First-principles data

crystal	system	functional	d_min(La–Si) [Å]
gaseous La(SiH3)3⁺	doublet, rearranged, cation of: tris(silyl)lanthanum	ωB97X-D3(BJ)	2.788